Computed values

When the (010) surface of La2NiRuO6 (space group P21/c) (5.6 Å film) is calculated with PBEsol (remark: doubtful), the specific surface energy is 1.18 J m⁻².
We ran LDA on BaIrGe (space group P4/nmm) and found that its electronic density of states near the Fermi level (within about 0.2 eV) is 0.607 states/eV per atom.